[r²SCAN] Si, H_i–Sb_Si pair, total magnetic moment 0 μB for q = +2 and 1 μB for q = +1 (remark: one charge is never the lowest (negative U); the pair isn't bound at some charges): configuration-coordinate difference ΔQ between the q = +2 and q = +1 equilibrium geometries = 0.71 amu^½ Å, largest atomic displacement between the +2 and +1 charge states = 0.12 angstrom
[harmonic transition-state theory on rev-vdW-DF2] the reaction cyclo[C(CCH)CHCH(O)CHCH]* + O* → cyclo[C(CC)CHCH(O)CHCH]* + OH* on Ru(10-11) (remark: this method missed its lab check on barriers): log10 k_fwd (s⁻¹ per site, unit coverages) at 200 °C = -3.4, log10 k_fwd (s⁻¹ per site, unit coverages) at 300 °C = -0.5, log10 k_fwd (s⁻¹ per site, unit coverages) at 400 °C = 1.6, log10 of the site-normalized backward rate constant in s⁻¹ at unit coverages, 300 °C = 3.5
[GGA-PBEsol] OH-terminated monoclinic HfO2(001) (7.6 bridging OH nm⁻²), band of the O-H stretch of OH bonded to two Hf (4 modes per cell) at the reacting site before the step O-H* + HfCl4 → O-HfCl3* + HCl, simulation cell of 1.1 nm² (remark: not checked against measurements; rough, from few k-points): in-plane IR intensity per cell (x + y) = 260 km/mol
[r²SCAN] InGaZnO4 quenched into the amorphous state at 270 K ps⁻¹, O atom (bonded to 4 In; 3.45 Å from the defect) at an O vacancy holding one H (charge +1; as H on metal; the missing O was bonded to 2 In and 2 Zn; nearest metals Zn at 2.0 Å, Zn at 2.0 Å, In at 2.1 Å, Zn at 3.2 Å and Ga at 3.3 Å) (remark: such values missed their lab check; a learned potential made the glass; includes a lasting rearrangement of the glass): NQCC C_Q for ¹⁷O = 2.16 MHz, EFG asymmetry parameter η = 0.29
[r²SCAN+rVV10] perovskite SrTiO3 with 1 Ba for Sr in 4 formula units, (110) film at 0% biaxial strain, space group Pm (remark: not checked against measurements; for one orientation of the dopants): O contribution to the valence band maximum = 0.99, Ti contribution to the conduction band minimum = 0.92, O contribution to the conduction band minimum = 0.05
[harmonic transition-state theory on RPBE//rev-vdW-DF2] reaction Ta((CH3)3CN)(N(CH3)2)(NH)* → Ta((CH3)3CN)(N(CH3)2)N* + H* on N-terminated ε-TaN(10-11): log10 k_fwd (s⁻¹) at 200 °C = -0.9, log10 k_fwd (s⁻¹) at 300 °C = 1.4, log10 k_fwd (s⁻¹) at 400 °C = 3.0, log10 of the site-normalized backward rate constant in s⁻¹ at unit coverages, 300 °C = 0.1
[LDA] a CuInP2S6-type monolayer of CuInP2S6, at +2% biaxial strain, in a form with no polar shift, on the polar form's lattice (remark: not checked against measurements): energy difference ΔE vs. the polar structure = 266.58 meV per 10-atom cell
[PBEsol on r²SCAN geometries] Ir_i in amorphous W4N, relaxation started from the biggest holes in the network, averaged over sites (remark: the same calculation in r2SCAN missed its lab check; a learned potential made the glass; single hops understate the barrier to diffusion): migration barrier of the lowest-energy single hop, relative to its starting site = 1.94 eV, saddle-point solution energy of the lowest-barrier hop vs. bulk Ir = 2.01 eV
[r²SCAN+rVV10] amorphous SiO2 with one OH group to six Si (modelled as Si36O75H6), reaction Si-O + HCl → Si-Cl + H-O of one molecule with one Si-O bond, at one 1.64 Å bond picked for a low transition state, with the attacked Si bonded to 4 O, and the leaving O to 2 Si at an angle of 125° to the bond, with the molecule beside it, before it reacts (remark: the glass is a bond-switching model): net charge on the attacked Si by Bader partitioning = 3.27 e, leaving O Bader charge = -1.62 e, q_Bader(Cl of the molecule) = -0.33 e, AIM charge on the hydrogen atom being transferred = 0.33 e
[scalar-relativistic PBE0] an isolated pair of neutral Ge and Lu atoms, lowest electronic state found, relative to the separate atoms (remark: not checked against measurements): interatomic potential energy U(r) at r = 0.8 Å = 456.3 eV, interatomic potential energy U(r) at r = 0.9 Å = 277.3 eV, interatomic potential energy U(r) at r = 1 Å = 173.9 eV, interatomic potential energy U(r) at r = 1.1 Å = 110.5 eV, interatomic potential energy U(r) at r = 1.2 Å = 70.49 eV, interatomic potential energy U(r) at r = 1.3 Å = 45.19 eV
[PW6B95-D3(BJ)//ωB97X-D3(BJ)] product complex for the gas-phase protonolysis reaction ZrF4 + HI → ZrF3I + HF, multiplicity = 1 (remark: not checked against measurements): ΔH_298 with respect to the isolated reactants = 2.1 kJ mol⁻¹
[rev-vdW-DF2] α-cristobalite SiO2(101) with 4.9 single silanols per nm², band of the Hf-N stretch of N bonded to two C and Hf (mixed with the rock of CH3 bonded to C; skeletal bend at N bonded to two C and Hf; the highest in wavenumber of 3 such; one mode per cell) at the reacting site after the step O-H* + Hf(NEtMe)4 → O-Hf(NEtMe)3* + HNEtMe, 1.6 nm² cell (remark: the product may have lower forms): average length of the stretching bonds = 2.029 angstrom
[r²SCAN] α-Al2O3 (R-3c), Sb on Al's site, net spin 1 μB at charge -3 and 0 μB at charge -4, in a metastable form at charge -3 (remark: one charge is never the lowest (negative U); an unsure charge correction): configuration-coordinate difference ΔQ between the q = -3 and q = -4 equilibrium geometries = 3.88 amu^½ Å, largest atomic displacement between the -3 and -4 charge states = 0.36 angstrom
[r²SCAN ΔSCF] β-Si3N4 (P63/m), P on Si's site, charge +1, atom: N with 1 P at 1.65 Å and 2 Si at 1.78 Å, 1.7 Å from the defect (remark: such values missed their lab check): ΔEB(N 1s) relative to the same site in the perfect lattice = 1.43 eV, N 1s XPS chemical shift vs. the mean of all nitrogen sites in the defect-free crystal = 1.13 eV, initial-state component of the nitrogen 1s XPS chemical shift, referenced to the same crystallographic site in the defect-free host = 1.52 eV, final-state term of the N 1s CLS (referenced to the equivalent site in the defect-free bulk) = -0.09 eV
[RPBE] ZrB2 (P6/mmm), AlB2-type structure, in shear on (0001) along [1-100], other stresses relaxed (remark: the same calculation in r2SCAN missed its lab check; in r2SCAN an instability sets in before the peak): ideal shear strength τ_max (first peak of true stress vs. strain) = 39.2 GPa
[HISS] +2 charge state of the peroxide created when holes self-trap in amorphous 2:1:2 In-Ga-Zn oxide, Fermi level at the conduction band minimum, against the perfect film (remark: a learned potential made the glass; not checked against measurements, and a related check on crystals missed): standard deviation over sites at the top of the valence band of the formation energy (charge +2) = 0.59 eV
[r²SCAN + Boltzmann transport with a constant mean free path] YZnSn2 (P4/nmm), crystal structure from r2SCAN (remark: not checked against measurements): three-axis average of the transverse orbital MR at a field-mean free path product of 100 T nm = 3.0 %, three-axis average of the transverse orbital MR at a field-mean free path product of 1000 T nm = 68 %, longitudinal orbital MR ratio [ρ(B) − ρ(0)]/ρ(0) at Bℓ = 100 T nm, three-axis mean = 2.0 %, longitudinal orbital MR ratio [ρ(B) − ρ(0)]/ρ(0) at Bℓ = 1000 T nm, three-axis mean = 37 %
[CCSD(T)//ωB97X-D3(BJ)] formation of the P(CF3)⁺/H⁻ ion pair (cation rearranged) in electron collisions with free PH(CF3) molecules (remark: not checked against measurements): reaction threshold energy from thermochemistry at 0 K = 10.83 eV
[HSE] H at an interstitial site in amorphous In-Ga oxide (In:Ga = 2:1 at. ratio), mean over 7 sites with 2 In around the hydroxyl's O (remark: a learned potential made the glass; not checked against measurements): smallest single-jump barrier for the proton to move to another O, charge +1 = 0.85 eV
[HSE] rhombohedral LaAlO3 (R-3c), Ru_Al defect, μi = μi(pure element) for every species (remark: a hybrid suits this metal reservoir poorly; not checked against measurements): E_form (EF at midgap) = 6.16 eV, preferred defect charge q with the electron chemical potential at mid-gap = 0.00 e, E_f(q = +2, EF = E_VBM) = 1.84 eV, E_f(q = +1, EF = E_VBM) = 3.58 eV, E_f(q = 0, EF = E_VBM) = 6.16 eV, E_f(q = -1, EF = E_VBM) = 9.55 eV
[HSE] Sc5Si3 (P6_3/mcm), crystal structure from r2SCAN: ballistic-limit conductance per cross-sectional area, current crossing the (0001) plane = 0.239 ×10¹⁵ S/m², ballistic-limit conductance per cross-sectional area, current crossing the (10-10) plane = 0.210 ×10¹⁵ S/m², ballistic-limit conductance per cross-sectional area, current crossing the (11-20) plane = 0.207 ×10¹⁵ S/m², ballistic-limit conductance per cross-sectional area, current crossing the (10-11) plane = 0.237 ×10¹⁵ S/m²
[LDA] Pca21-phase HfO2 in which Zr fills adjacent cation planes normal to a in turn, on 75% of the cation sites, fully relaxed Zr24Hf8O64 supercell (remark: not checked against measurements): mean optical dielectric constant = 5.42
[rev-vdW-DF2//r²SCAN+rVV10] Mo(110) (clean surface), reaction Mo(NtBu)2(NMe2)2 → C12H29MoN4* + H* (by C-H scission; Mo(NtBu)2(NMe2)2 = bis(tert-butylimido)bis(dimethylamido)molybdenum), supercell area of 1.54 nm² (remark: r2SCAN+rVV10 missed its lab check on barriers; a lower path may exist): activation barrier relative to the adsorbed state = 0.74 eV, TS energy relative to separated reactants = -3.92 eV
[ωB97M-V//ωB97X-D3(BJ)] gaseous CoBr(CO), name: bromo(carbonyl)cobalt: positive-ion energy change on relaxing from the neutral's geometry = -0.39 eV
[transition-state theory on optB88-vdW//r²SCAN+rVV10 (no better than guessing on published processes)] bare TiN(100) surface relative to an amorphous Si3N4 surface with NH2 and NH densities of 4.3 and 4.3 nm⁻², initial uptake of (1-ethyl-1,4-cyclohexadiene)(ethylbenzene)ruthenium after the inhibitor acetic acid (100 Pa; a full layer wherever it stays), at 10 Pa precursor (remark: r2SCAN+rVV10 missed its lab check on sticking probabilities; first steps on ideal surfaces, not a film's selectivity; one patch of a glass that a learned potential made; the slab has a lower form; this approach missed its lab check on selectivity; uptake on Si3N4 is rough; uptake on TiN(100) may be too low): decades of uptake selectivity, TiN(100) over Si3N4, at 150 °C = -34.2, decades of uptake selectivity, TiN(100) over Si3N4, at 250 °C = -28.1, decades of uptake selectivity, TiN(100) over Si3N4, at 350 °C = -23.9
[PBE0-D3(BJ)//ωB97X-D3(BJ)] loss of SH from Sc(SH)3 to give Sc(SH)2 in the gas phase (remark: not checked against measurements): energy required to break the bond at T = 0 K = 3.91 eV
[harmonic transition-state theory on RPBE//rev-vdW-DF2] breakup of surface-bound Rh(CH2CHCH2) into surface-bound Rh and CH2CHCH2 fragments on (111)-oriented rhodium predosed with oxygen to a surface density of 11.9 atoms/nm², A = 1.01 nm² (remark: the layer rearranges into a higher form than its reference, and a lower one may exist; the barrier may be too high, as the path starts above the reactants' lowest state): log10 k_fwd (s⁻¹) at 200 °C = -11.7, log10 k_fwd (s⁻¹) at 300 °C = -7.5, log10 k_fwd (s⁻¹) at 400 °C = -4.5, log10 of the site-normalized backward rate constant in s⁻¹ at unit coverages, 300 °C = 4.6
[HSE] 4H-SiC (P6_3mc), Fe_Si defect, 4H polytype, charge 0, spin 2, on the hexagonal site of Si, about Cs symmetry, nucleus: Fe with 4 C at 1.98 Å, part of the defect and with the most spin (remark: transition-metal guests' couplings missed their lab check; the orbital term is left out, and may be large): isotropic hyperfine constant a of iron-57 = -9.86 MHz, anisotropic ⁵⁷Fe hyperfine coupling constant b (A∥ = a + 2b) = -2.02 MHz
[a collision-limit estimate on ωB97M(2)//PBE0-D3(BJ)] the gas-phase reaction FeCl2 → FeCl + Cl (remark: not checked against measurements; a ground state's spin is unsure): common logarithm of an upper bound on the high-pressure-limit rate constant in s⁻¹ at 200 °C = -33.9, common logarithm of an upper bound on the high-pressure-limit rate constant in s⁻¹ at 300 °C = -25.1, common logarithm of an upper bound on the high-pressure-limit rate constant in s⁻¹ at 400 °C = -18.9
[scalar-relativistic r²SCAN] free pair of neutral silicon and barium atoms, lowest-lying state found, measured from the free-atom dissociation limit (remark: not checked against measurements): interatomic potential energy U(r) at r = 0.6 Å = 836.7 eV, interatomic potential energy U(r) at r = 0.7 Å = 506.7 eV, interatomic potential energy U(r) at r = 0.8 Å = 320.0 eV, interatomic potential energy U(r) at r = 0.9 Å = 214.1 eV, interatomic potential energy U(r) at r = 1 Å = 149.6 eV, interatomic potential energy U(r) at r = 1.1 Å = 106.4 eV
[transition-state theory on HSE06-D3(BJ)//r²SCAN+rVV10] HfF4(100), ligand transfer F* + TiCl4 → Cl* + TiFCl3, which hands Cl to a top Hf atom (originally bonded to 6 F), 1.52 nm² cell (remark: r2SCAN+rVV10 missed its lab check on barriers; a higher saddle may lie on the way; a lower path may exist; the products lie above the transition state; the saddle may be that of another motion): base-10 logarithm of the forward rate per unoccupied site in s⁻¹, from the gas at 1 Torr, 350 °C = 4.0, log10 k (k in s⁻¹) at 150 °C, starting from the adsorbed state = 8.1, log10 k (k in s⁻¹) at 250 °C, starting from the adsorbed state = 9.0, log10 k (k in s⁻¹) at 350 °C, starting from the adsorbed state = 9.7
[DD-r²SCAN] monoclinic ZrO2 (P2_1/c), V_Zr defect, total magnetic moment 1 μB for q = -3 and 0 μB for q = -4 (remark: one charge is never the lowest (negative U)): transition level (3−/4−) above Ev = 2.21 eV, transition level (3−/4−) below Ec = 3.80 eV